DFT results

Sn₄(CO₃)I₆·H₂O [P2₁/m, No. 11], (110) slab by HSE06, with the vacuum from r²SCAN+rVV10 → electron affinity by HSE06 at the most stable face 3.22 eV